Computed values

GaTeI [Pnma]
functional: r2SCAN+D4
bulk modulus: 17 GPa

ScAl3O6 [R3]
functional: r2SCAN
bulk modulus: 228 GPa